crystal; symmetry; system; functional; result
neptunyl(VI) fluoride; #166; two-dimensional structure, 1L; HSE06+D3(BJ); "hole mass (harmonic mean over directions) 5.242 m_e; largest spin moment on one atom 0.815 μB"
AlInGa4SeS5; #8; -; r2SCAN+D3(BJ); "hole mass (harmonic mean over directions) 0.458 m_e; energy of mixing from In2Ga4SeS5 and Al2Ga4SeS5 in the Cm structure -0.988 meV/atom"